First-principles data

Cs4SrSn3Se9 (R3) | r²SCAN+rVV10 | mean Bader basin volume (Cs): 39.1 Å³ | mean Bader basin volume (Sr): 20.0 Å³ | mean Bader basin volume (Sn): 21.3 Å³ | mean Bader basin volume (Se): 39.2 Å³
Nb6Mn5Fe (Immm) | r²SCAN | calculated band gap: 0.00 eV
BaAg2SiTe2Se2 (C2) | r²SCAN+rVV10 | mean electron effective mass: 0.42 electron masses
BaSrSb2As2 (Pm) | r²SCAN+rVV10 | electrons per atom (filled shells, As 4s): 1.8 | band centre from the Fermi level (filled shells, As 4s): -10.61 eV | electrons per atom (filled shells, As 4p): 3.9 | band centre from the Fermi level (filled shells, As 4p): -2.77 eV
Ba2Pt3AgGe4 (P-4m2) | r²SCAN | colour CIELAB (L*): 78 | colour CIELAB (a*): 5 | colour CIELAB (b*): 8 | colour CIELAB (C*): 9
Sn3Te3Se (P21/m) | r²SCAN+rVV10 | resistivity times mean free path along worst axis: 40.2 ×10⁻¹⁶ Ω m²
Cs5Hg19 (I4/m) | r²SCAN | interband ε2 (0.5 eV): 37 | interband ε2 (0.75 eV): 16 | interband ε2 (1 eV): 8.7 | interband ε2 (1.25 eV): 9.8 | interband ε2 (1.5 eV): 12 | interband ε2 (2 eV): 10
RbCu2I3 (Cmcm) | r²SCAN with spin–orbit coupling | valence spin splitting: 0.00 meV | valence spin splitting coefficient α: 0.00 eV Å | conduction spin splitting: 0.00 meV | conduction spin splitting coefficient α: 0.00 eV Å
Ir3AuBi8 (R-3) | r²SCAN+rVV10 | unscreened plasma energy of free electrons: 2.91 eV | least unscreened plasma energy over polarisations: 2.83 eV | lowest plasmon: 15.75 eV | sunlight absorbed by an opaque piece: 40 % | daylight through a 10 nm film: 15 % | width of hyperbolic range: 0.00 eV
AgZn2Al (R3m) | r²SCAN | volume: 15.5 Å³ per atom
CaLaSi (Pnma) | r²SCAN | states at the Fermi level per eV per atom of its element (Ca 3d): 0.20 | states at the Fermi level per eV per atom of its element (La 5d): 0.39 | states at the Fermi level per eV per atom of its element (La 4f): 0.034 | states at the Fermi level per eV per atom of its element (Si 3p): 0.10
LaCoIn2Te (P4/mmm) | r²SCAN+rVV10 | plasma frequency: 2.50 eV | rms Fermi velocity: 5.61 ×10⁵ m/s | resistivity times mean free path: 45.7 ×10⁻¹⁶ Ω m² | lowest plasma frequency: 2.22 eV | highest plasma frequency: 2.62 eV | resistivity times mean free path along best axis: 42.7 ×10⁻¹⁶ Ω m²